DFT (r2SCAN) gives Sr7Al4O12Te (space group #123) a shear modulus of elasticity of 71 GPa and an E of 175 GPa.

r2SCAN+rVV10 gives Li3Sr4CuAs4 (space group #194) a shear modulus of elasticity of 40 GPa and an E of 94 GPa.